Within r²SCAN, B_i at the 90° Si-core Shockley partial in the basal plane of SiC (P6$_{3}$mc) (4H polytype, Burgers vector 1/3⟨1-100⟩, line along ⟨11-20⟩, glide plane (0001), core structure: glide set, with the single-period reconstruction, one defect per 12.3 Å of line) is found to have a distance between boron and its closest atom in the bulk, charge +1 of 1.74 Å and a Löwdin atomic charge on B in the bulk (q = +1) of -0.25 e.
Within r²SCAN+rVV10//rev-vdW-DF2, the CH$_{3}$CH$_{2}$CH* → CH$_{3}$CH$_{2}$C* + H* step on a η2-CuAl(001) slab with Al/Cu termination, Miller indices referred to axes b < c < a (remark: not checked against measurements) is found to have a ΔE of reaction with adsorbates at infinite separation of 0.44 eV.
The reaction N-H* + SiMe4 → N-SiMe3* + CH4 (first ligand exchange) on β-Si$_{3}$N$_{4}$(0001) slab with 6.0 NH$_{2}$ and 6.0 NH surface sites per nm² (slab area 1.50 nm² per cell) was studied in RPBE//r²SCAN+rVV10 (remark: r2SCAN+rVV10 missed its lab check on barriers), where its E$_{a}$ (from the adsorbed state) equals 3.01 eV, its TS energy relative to isolated reactants equals 3.19 eV, its ΔE‡_rev (adsorbed products → TS) equals 3.37 eV and its effective activation barrier E$_{eff}$ (maximum height of any state above any preceding state, desorption included) equals 3.19 eV.
The reaction 1/2 O2(g) → O(surface) on Ge(111) surface with each top-layer Ge bonded to one H, after 1.6 O/nm² are adsorbed (1.25 nm^2 surface supercell) was studied in RPBE//r²SCAN+rVV10 (remark: r2SCAN+rVV10 missed its lab check on metals), where its ΔE$_{r}$ averaged over coverage from 0 to this value equals -2.29 eV and its mean energy of reaction for raising the coverage from 0.8 per nm² to this value equals -2.31 eV.
Within r²SCAN+rVV10, a gain peak (mostly the symmetric As-H stretch of AsH2 bonded to Ge) in the infrared difference spectrum (after less before, reacting groups only, field normal to the surface, 20 cm-1 line width) of the step AsH3(g) → AsH2* + H* (at two bonded surface atoms (bare Ge and bare Ge)) on otherwise hydrogen-terminated Si(110) surface (supercell cross-section 1.3 nm²) (remark: not checked against measurements; the product may have lower forms) is found to have a ΔI$_{IR}$ gained per cell (equal-height single line) of 17 km/mol.
Within r²SCAN, S on an Al site at the Al-terminated θ-CuAl$_{2}$(001)/N-terminated WC-type TaN(0001) coincidence interface (substituting at the most open Al lattice site, areal density one solute per 1.08 nm², 3:15 cell matching, rotation angle 15°, TaN in-plane strains of 0.1% and -3.7%) (remark: not checked against measurements; an idealized interface, with no sites tried inside the TaN) is found to have a bulk-to-segregation-site energy difference for the solute, substitutional in bulk CuAl$_{2}$ as reference (negative = exothermic segregation) of -0.49 eV.
Sb interstitial in a-Ta$_{75}$Si$_{25}$ (largest interstitial voids as initial sites, relaxed, arithmetic mean over sites) was studied in r²SCAN (remark: not checked against measurements; a learned potential made the glass), where its solution energy with bulk antimony as the reference state equals 2.06 eV.
The etch step (*O)3Si(OH) + HF(g) + H2O(g) → (*O)2SiF(OH) + *OH + H2O(g) (HF breaking the Si-O back bond, with H2O as the proton's relay) on hydroxylated (101) surface of α-cristobalite SiO$_{2}$ with 4.9 single silanol groups nm⁻² (1.63 nm^2 surface supercell) was studied in transition-state theory on r²SCAN+rVV10 (remark: this method missed its lab check on barriers; the products lie above the transition state), where its lg(k/s⁻¹) at 25 °C, reactant already adsorbed equals -8.0 and its lg(k/s⁻¹) at 250 °C, reactant already adsorbed equals 0.7.
Within DD-r²SCAN, a nearest-neighbor N$_\text{O}$–Hf$_\text{Al}$ pair in alpha-Al$_{2}$O$_{3}$ (R$\bar{3}$c) (energetically preferred configuration in each charge state) (remark: the supercell may bias an open shell's anisotropy; not checked against measurements) is found to have a P$_{min}$ (q = -1, E$_{F}$ at VBM), lowest principal value of the elastic dipole tensor P$_{ij}$ (P > 0 for expansion) of 14.4 eV, a P$_{2}$ (principal elastic dipole components ordered P$_{1}$ ≤ P$_{2}$ ≤ P$_{3}$, positive = expansive), q = -1, E$_{F}$ = E$_{VBM}$ of 28.3 eV and a largest elastic dipole eigenvalue at charge -1, Fermi energy at the valence-band maximum (positive if the lattice expands) of 33.5 eV.
Within GGA-PBEsol, a kink in the [1$\bar{1}$0]-oriented step on the (110) surface of Ir (Fm$\bar{3}$m) (derived from the unreconstructed high-index (15 17 $\bar{3}$) face with one kink every 8.1 Å and 10.2 Å wide terraces) is found to have a drop in kink creation energy on geometry optimisation of 83 meV and an excess broken bonds per kink over a straight step (bond length ≤ 3.25 Å) of 1.
Within LAK on r²SCAN geometries, an O atom (bonded to 3 Ga at 1.88 Å) in amorphous Ga-Zn-O with Ga:Zn = 2:1 (pristine structure from quench run 3) (remark: such values missed their lab check; a learned potential made the glass) is found to have a ¹⁷O quadrupole coupling constant (C_Q) of 5.44 MHz.
Within ωB97M-V/SMD//B3LYP-D4 with no outer waters, aqueous [B(H3SiO4)2(OH)] (trigonal planar, singlet, ligand bound by 2 O, protonated at O ×6; ligand, in any protonation state: silicate) is found to have a B IAO atomic charge of 0.98 e, an average H$_{3}$SiO$_{4}$ ligand charge (IAO) of -0.34 e, a net charge of the coordinated OH group in the intrinsic atomic orbital basis of -0.30 e and an intrinsic atomic orbital (IAO) charge of the most positive hydrogen of 0.432 e.
cation-codoped polar orthorhombic HfO$_{2}$ containing Al (12.5% of cation sites) and W (6.25% of cation sites) (σ = 0, single SQS configuration, Hf$_{26}$Al$_{4}$W$_{2}$O$_{64}$) was studied in r²SCAN+rVV10, where its effective coordination number (ECN) of Al equals 5.1, its mean bond length around Al equals 1.928 Å, its effective coordination number (ECN) of Hf equals 6.4, its mean bond length around Hf equals 2.113 Å, its effective coordination number (ECN) of W equals 5.1 and its mean bond length around W equals 1.890 Å.
Within RPBE, Zn-doped Σ3 (112)[1$\bar{1}$0] symmetric tilt grain boundary of fcc Rh (area per solute atom of 0.71 nm²) (remark: only its sign in r2SCAN was checked against measurements) is found to have a ΔW$_{sep}$ per solute atom (Rice-Wang), solute at the most stable site of either fracture surface, negative for embrittlement of -0.63 eV.
Within transition-state theory on r²SCAN+rVV10, In/ZrN(100) (single adatom, bare surface) (remark: this method missed its lab check on barriers; the program warned about an electronic state) is found to have an adatom hop rate per path along the easy diffusion direction at 25 °C of 14 s⁻¹, an adatom hop rate per path along the easy diffusion direction at 100 °C of 2500 s⁻¹, an adatom hop rate per path along the easy diffusion direction at 250 °C of 920000 s⁻¹ and an adatom hop rate per path along the easy diffusion direction at 400 °C of 2.4e+07 s⁻¹.
Mg on Ga's site next to Mg on Ga's site in beta-Ga2O3 (C2/m) (charge 0, spin 1, on the Ga site with 4 O at a mean 1.84 Å and the Ga site with 6 O at a mean 2.00 Å, about C1 symmetry, nucleus: O with 2 Ga at 1.90 to 2.05 Å and 1 Mg at 1.99 Å, 3.17 Å from the atom with the most spin) was studied in HSE, where its ¹⁷O HFC principal value A$_{ii}$ (lowest in magnitude) equals 20.9 MHz, its intermediate-magnitude principal value of the ¹⁷O hyperfine tensor equals 21.9 MHz, its ¹⁷O HFC principal value A$_{ii}$ (greatest in magnitude) equals -143 MHz and its core-polarization contribution to the ¹⁷O isotropic hyperfine coupling constant equals 46.7 MHz.
Within rev-vdW-DF2, the band of the antisymmetric deformation of CH3 bonded to N (3 modes per cell) at the reacting site after the step SiMe3(NMe2) → SiMe3* + NMe2* on Mo(110), with half a layer of O in threefold hollows (2×1) (1.1 nm² cell) (remark: not checked against measurements; the product may have lower forms) is found to have a surface-normal component of the infrared intensity per cell of 3.2 km/mol.
Within HSE, S on O's site next to Ta on Hf's site in monoclinic HfO2 (P21/c) (charge -1, spin 1, on the O site with 3 Hf at a mean 2.08 Å, about C1 symmetry, nucleus: S with 1 Ta at 2.33 Å, 3 Hf at 2.37 to 3.07 Å and 1 O at 2.68 Å, part of the defect, 2.33 Å from the atom with the most spin) is found to have a quadrupole coupling constant (QCC) eQV_zz/h for sulfur-33 of -6.87 MHz, a quadrupolar asymmetry parameter η$_{Q}$ of 0.65, a Voronoi atomic spin population ρ of 0.058 electrons, a s-projected spin magnetization within the atom's PAW sphere of -0.003 electrons, a p-projected spin magnetization within the atom's PAW sphere of -0.015 electrons and a d-orbital spin population in the atom's PAW sphere of 0.020 electrons.
Within PBE0-D3(BJ)/SMD//B3LYP-D4, the aqueous cleavage of the Si-O bond of Si(OH)2-O in the ring Si(OH)2O(SiH2O)2 (a cluster model of strained SiO2) by HF2⁻ with NH4⁺ (3 further explicit waters, etchant at 1 mol/L, its parts already together, associative path) (remark: this method missed its lab check) is found to have a Gibbs free energy barrier at 25 °C (largest rise from the reactants or any preceding minimum) of 52.6 kJ/mol and a decadic logarithm of the Eyring–Polanyi rate per bond in s⁻¹ at 25 °C with the pre-formed etchant complex at 1 mol dm⁻³ of 3.6.
The reaction Si-O + H2S → Si-SH + H-O of one molecule with one Si-O bond in phosphosilicate glass (PSG) with P:Si = 1:8 (Si$_{32}$P$_{4}$O$_{74}$ model) (reaction at the bond whose TS lies lowest of those examined) was studied in r²SCAN on r²SCAN+rVV10 geometries (remark: barely checked against measurements; the glass is a bond-switching model; probably about 0.2 eV too low, to judge by coupled cluster on molecules), where its activation energy E$_{a}$ from the lowest-energy pre-reaction state at the bond equals 1.37 eV.
Within GGA-PBEsol, H diffusion along the Σ3 (112)[1-10] symmetric tilt grain boundary in bcc W (remark: the same calculation in r2SCAN missed its lab check) is found to have an energy of substitutional H above the most favourable H configuration there of 2.45 eV and an E(H_i) − E(most stable H state there) of 0.00 eV.
Within optB88-vdW//rev-vdW-DF2, CH$_{3}$CH$_{2}$I* → CH$_{3}$CHI* + H* on Ru(0001) at a DMBD precoverage of 1.3 nm⁻² (1.59 nm² cell, dmbd: 2,3-dimethylbutadiene) (remark: the same calculation in rev-vdW-DF2 missed its lab check on clean surfaces' barriers; any barrier to entering the layer is left out; only an estimate, as no saddle converged; further bonds break past the saddle; the top lies below the separated reactants or products) is found to have a transition-state energy relative to the gas-phase reactant of -0.52 eV.
Within PBEsol on r²SCAN+rVV10 geometries, a shorted FeCAP made of (001)-oriented Pca21 Hf$_{0.5}$Zr$_{0.5}$O$_{2}$ and Re(0001) electrodes (8 cation layers, ordered alloy, hcp Re strained to match the film, abrupt interfaces, single domain, polarization referenced to cubic fluorite) (remark: the same calculation in HSE06 missed its lab check; the electrode is strained by up to 5.5%) is found to have an electron Schottky barrier height with polarization pointing away from the interface of 1.31 eV, a conduction-band offset from the electrode Fermi level (P toward the interface) of 2.17 eV, a hole barrier Φ$_{h}$ at the interface with negative bound polarization charge of 2.76 eV and a Φ$_{p}$ (P pointing toward the interface) of 1.89 eV.
the aqueous cleavage of the Si-P bond of SiH2(OH)-PH2 (a cluster model of phosphorus-doped silicon) by HF2⁻ with NH4⁺ (3 additional explicit water molecules, 1 M preassociated etchant, associative pathway) was studied in ωB97M-V/C-PCM//B3LYP-D4 (remark: this method missed its lab check; the change with temperature is unreliable), where its decadic logarithm of the Eyring–Polanyi rate per bond in s⁻¹ at 80 °C with the pre-formed etchant complex at 1 mol dm⁻³ equals 2.2.